Computed values

- the aqueous oxidation of the Si-Si bond of SiH3-SiH3 (a cluster model of silicon) by H2O2 with H3O⁺, 3 further explicit waters, etchant at 1 mol/L, its parts already together, one-step oxidation: LC-ωPBE-D3(BJ)/SMD//B3LYP-D4 (remark: this method missed its lab check) log10 of the reaction rate per bond in 1/s from the Eyring equation at 25 °C with the preassociated etchant complex at 1 M -13.3
- VN in P-6m2, dissolved Ti, rich limits set by the pure elements or spontaneous vacancies, ignoring other compounds: PBEsol on r2SCAN geometries (remark: not checked against measurements; this route is in doubt) Q_int (equilibrium, V-rich, from the most stable site) 10.35 eV, Q_int (equilibrium, N-rich, from the most stable site) 13.11 eV
- reaction Al(dmap)(CH3)* → Al(dmap)* + CH3* on Al/Cu-terminated θ-CuAl2(101), dmap: 1-dimethylamino-2-propoxide: harmonic transition-state theory on rev-vdW-DF2 (remark: this method missed its lab check on barriers) decadic logarithm of the forward rate coefficient in s⁻¹ at 200 °C 2.1, decadic logarithm of the forward rate coefficient in s⁻¹ at 300 °C 3.9, decadic logarithm of the forward rate coefficient in s⁻¹ at 400 °C 5.1, log10 of the site-normalized backward rate constant in s⁻¹ at unit coverages, 300 °C 5.1
- Al3Ru2 in I4/mmm, Sb diffusing by the vacancy mechanism, on Al's site, paired with a vacancy of Al: RPBE on r2SCAN geometries (remark: not checked against measurements) solute–vacancy binding energy (positive = attractive) 0.67 eV
- amorphous Ga-Zn-O with Ga:Zn = 1:5, O atom (bonded to 1 Ga and 3 Zn; 2.91 Å from the defect) at an O vacancy with one H 2.6 Å away (charge -1; as H on metal; the missing O was bonded to 1 Ga and 2 Zn; the metals nearest to the vacant site are Zn at 1.4 Å, Zn at 1.5 Å, Zn at 1.8 Å, Ga at 2.5 Å and Zn at 2.9 Å): r²SCAN (remark: such values missed their lab check; a learned potential made the glass; it may ionize in a larger cell; metals trap two of the electrons, and in HSE06 such forms are almost never as stable as charge +1) NQCC C_Q for ¹⁷O 2.14 MHz, EFG tensor asymmetry 0.74
- the gas-phase protolysis W(NH2)3Cl3 + NH3 → W(NH2)4Cl2 + HCl: PW6B95-D3(BJ)//ωB97X-D3(BJ) (remark: the same calculation in ωB97M-V missed its lab check on activation energies) ΔH_TS (298 K, singlet, step 2 of 2, vs. separated reactants) 32.0 kJ mol⁻¹
- bare W(110) substrate, ordered monolayer of C6H6O (R-OH → RO* + ½ H2, R = phenyl): optB88-vdW on rev-vdW-DF2 geometries (remark: not checked against measurements; a small difference, which magnifies errors; at one density or more, a ring has leant over, and binds through its carbons) ΔE_rxn per additional molecule for a coverage change from 3.54 to 4.04 nm⁻² (exothermic if negative) -5.2 eV, ΔE_rxn per additional molecule for a coverage change from 4.04 to 4.72 nm⁻² (exothermic if negative) -1.2 eV
- interstitial Mo in amorphous Zn2SiO4, charge +3, Fermi level at mid-gap, mean over cells' lowest sites: r2SCAN+rVV10 on r2SCAN geometries (remark: not checked against measurements; a learned potential made the glass) heat of solution relative to bulk Mo -0.50 eV